Simulation summary

Q: What does r2SCAN+rVV10 give for Ho4MgS7 (Cm)?
A: The B0 is 83 GPa.

Task: estimate the r²SCAN result for Ge5Te6 (C2/m).
Answer: rigidity modulus 17 GPa and Young's modulus E 42 GPa

Task: estimate the r2SCAN+rVV10 result for InAlSeS2 (P6_1).
Answer: rigidity modulus 19 GPa and Young's modulus E 49 GPa

Q: What does r²SCAN give for Li2BeSiS4 (011) (Pc)?
A: The E_surf is 0.43 J/m2.

Q: What does Boltzmann equation in r2SCAN, with Mg's mass set to 157.2 give for Gd3MgO (Pm-3m) (temperature: 300, mass of: Mg, mass: 157.2) (remark: without scattering by electrons or spins; metallic, and in good metals electrons carry most of the heat; the lattice part leaves out scattering by electrons, so may be too high)?
A: The r2SCAN lattice thermal conductivity κ_lat in the b direction at room temperature from the Boltzmann transport equation with one element's mass altered is 4.28 W m-1 K-1 and the phonon thermal conductivity in the c direction at room temperature from the BTE with r2SCAN force constants and one element assigned a different mass is 4.28 W m-1 K-1.

Task: estimate the r2SCAN+rVV10 result for Sn3Se3S (P21/m).
Answer: rigidity modulus 19 GPa and Young's modulus E 47 GPa

Q: What does r²SCAN give for CaLa2Cu6 (P6/mmm)?
A: The density is 6.36 g/cm^3, the energy above the convex hull of competing phases is 19 meV/atom, the atomisation energy per atom is 3.85 eV/atom and the density of states at the Fermi energy is 0.60 per eV per atom.

Task: estimate the Boltzmann equation in r2SCAN result for hafnium oxysulfide (P2_13).
Answer: fraction of the phonon thermal conductivity carried by interband tunneling at room temperature (r2SCAN BTE) 1.31 %, ratio of κL in the most conductive direction to that in the least conductive at room temperature (Boltzmann transport, r²SCAN) 1.00, smallest eigenvalue of the κL tensor at room temperature (r2SCAN-BTE) 9.01 W m-1 K-1, average relative linewidth ⟨Γ/ω⟩ at room temperature from the r2SCAN phonon Boltzmann equation 0.77 % and orientationally averaged κ_lat at room temperature from r2SCAN 9.01 W m-1 K-1

Q: What does linear response in r2SCAN give for Hf4GaC2 (P6_3/mmc)?
A: The λe-ph is 0.34.

Task: estimate the GGA-PBEsol result for AgAl3As2Te2 (P-4m2) (temperature: 300).
Answer: PBEsol phonon thermal conductivity in the c direction at room temperature from the Boltzmann transport equation 1.32 W m-1 K-1

Task: estimate the r²SCAN result for TiW3 (114) (Immm).
Answer: E_surf 3.40 J/m2

Task: estimate the r²SCAN result for Na2NdP5O15 (010) (Cc).
Answer: E_surf 0.79 J/m2

Q: What does HSE06+D3 give for ordered In0.75Ga0.25Sb (I-42m)?
A: The E_form is -0.13 eV/atom.

Q: What does DD-r2SCANH with spin-orbit coupling give for Tl2GeO3 (Cmc2_1)?
A: The calculated energy band gap is 3.93 eV.

Q: What does HSE give for Sr2Ti3O8 (Cmmm)?
A: The calculated minimum vertical gap between the valence and conduction bands is 3.34 eV.

Q: What does r2SCAN+rVV10 give for Rb5AsS4Br2 (Amm2)?
A: The net spin moment is 0.00 μB per atom.

Q: What does r2SCAN+rVV10 give for MgP4O6Cl10 (P-1)?
A: The B0 is 10 GPa.

Q: What does r2SCAN+rVV10 give for BaPdIn2 (Cmcm)?
A: The volume per atom is 26.6 Å³/atom.

Task: estimate the r2SCAN+U+rVV10 result for CsTlMnCl4 (P2_1/m).
Answer: volume per atom 30.6 Å³/atom

Task: estimate the HSE result for ilmenite-type lithium niobate (R-3).
Answer: calculated minimum vertical gap between the valence and conduction bands 5.42 eV and calculated band gap with SOC 5.42 eV
In experiments on LiNbO3 (R3c), the smallest direct gap is 3.9 eV (single crystal, 298 K, direct transition) and the optical gap is 3.68 eV (direct, stoichiometric composition).

Task: estimate the r²SCAN result for Ba2Ta5O9 (101) (P4/mmm).
Answer: E_surf 1.58 J/m2

Task: estimate the r²SCAN result for Ca2Ni6As5 (I4/mmm).
Answer: density 6.64 g/cm^3, energy above the convex hull of competing phases 29 meV/atom, atomisation energy per atom 4.16 eV/atom and density of states at the Fermi energy 0.61 per eV per atom

Task: estimate the HSE result for BiInTe2 (R-3m).
Answer: net spin moment 0.00 μB per atom

Q: What does HSE give for NdZnSbO (P4/nmm) (temperature: 300, grain: 20)?
A: The κph at room temperature along the most thermally conductive direction, from the BTE at the HSE06 level is 3.94 W m-1 K-1, the isotopically pure mean κL at room temperature (HSE06, BTE) is 3.34 W m-1 K-1, the fraction of the scattering of heat-carrying phonons arising from four-phonon (4ph) processes in an HSE06 Boltzmann transport calculation at room temperature is 10.0 %, the phonon MFP at 50% of cumulative κL at room temperature from the HSE06 Boltzmann transport equation is 10.8 nm, the a-axis lattice thermal conductivity at room temperature (BTE, HSE06) is 3.94 W m-1 K-1 and the phononic thermal conductivity κph parallel to the crystallographic b axis at room temperature from the BTE at the HSE06 level is 3.94 W m-1 K-1.

Q: What does r2SCAN+U+rVV10 give for delafossite silver ferrite (R-3m)?
A: The net spin moment is 0.00 μB per atom.

Q: What does r²SCAN give for CaCu2 (Fd-3m)?
A: The rigidity modulus is 17 GPa and the Young's modulus E is 48 GPa.

Q: What does DD-r2SCANH with spin-orbit coupling give for Ag2ZnSiO4 (Pc)?
A: The offset of the lowest direct gap above the band gap computed with DD-r²SCANH is 0.11 eV.

Q: What does r²SCAN give for Dy2Ni3Ga5 (Ibam)?
A: The E_form is -0.66 eV/atom.

Task: estimate the r²SCAN result for K2MnCr2Se6 (131) (C2/m).
Answer: E_surf 0.36 J/m2

Task: estimate the r²SCAN result for the (10-10) surface of Al4SiC4 (P63mc).
Answer: E_surf 1.83 J/m2

Q: What does r²SCAN give for Ta5N6 (P6_3/mcm)?
A: The RMS Fermi velocity vF,rms is 3.29 10⁵ m/s, the plasma frequency along the a axis is 2.78 eV, the plasma frequency along the b axis is 2.78 eV and the c-axis plasma energy ħω_p is 3.57 eV.

Task: estimate the r2SCAN, Reuss's bound at 300 K result for Ti2Al4C5 (R-3m).
Answer: Reuss bulk modulus KR at room temperature (r2SCAN) 190.8 GPa